formula  space group  theory  result
BaMg2Cu3  P4/mmm, #123  r2SCAN+rVV10  density of states N(E) averaged over approximately EF ± 0.2 eV 0.483 states/eV per atom
CaCdPH  P6_3mc, #186  HSE06  CBM effective mass 0.44 m0